First-principles data

Calculations on In3Ga2Al2P7 [I-4m2] with HSE yield a computed band gap of 2.07 eV.
Calculations on Sc4Y3N7 [#71] with r²SCAN+D3(BJ)-ATM yield a computed smallest direct gap of 0.718 eV.